Simulation summary

Ti_Zn^{0} (next to 3 Ti and 8 Zn) in TiZn6 [R-3m, rhombohedral] (28-atom cell) was studied in PBEsol, where its near-Fermi-level density of states (DOS, window half-width ≈ 0.4 eV) equals 0.493 states/eV per atom. Within LDA, NpPd2Si2 [I4/mmm, tetragonal] (remark: not the ground state) is found to have a near-Fermi-level density of states (DOS, window half-width ≈ 0.4 eV) of 1.757 states/eV per atom, a DOS spin polarization near EF of 63.18 % and a maximum site-projected spin moment of 3.397 μB. Within r2SCAN+rVV10, Ni3Pt2 [I4/mmm, tetragonal] is found to have a near-Fermi-level density of states (DOS, window half-width ≈ 0.4 eV) of 1.123 states/eV per atom, a DOS spin polarization near EF of -61.08 % and a maximum site-projected spin moment of 0.849 μB. Within PBEsol, Pb_Ga (next to 3 Pd, 2 Pt and 6 Ti) in Ga2PdPtTi2 [P-6m2, hexagonal] (1 in 12) is found to have a near-Fermi-level density of states (DOS, window half-width ≈ 0.4 eV) of 0.682 states/eV per atom. Bi_Cr in Cr2Ta [Fd-3m, cubic] (1 in 16) was studied in OFR2, where its near-Fermi-level density of states (DOS, window half-width ≈ 0.4 eV) equals 0.931 states/eV per atom. V_Al^{0} (12-fold site) in Al6Ge2Pd [P31m, trigonal] (27-atom cell) was studied in optB88-vdW, where its near-Fermi-level density of states (DOS, window half-width ≈ 0.4 eV) equals 0.279 states/eV per atom. In_Al in Al3NiTa2 [R-3m, rhombohedral] (1 in 12) was studied in HSE06, where its near-Fermi-level density of states (DOS, window half-width ≈ 0.4 eV) equals 0.389 states/eV per atom. Pd_V in L10 IrV (1 in 16) was studied in optB88-vdW, where its near-Fermi-level density of states (DOS, window half-width ≈ 0.4 eV) equals 1.032 states/eV per atom, its DOS spin polarization near EF equals -1.31 %, its net spin magnetic moment per cell equals 1.83 μB and its maximum site-projected spin moment equals 0.649 μB.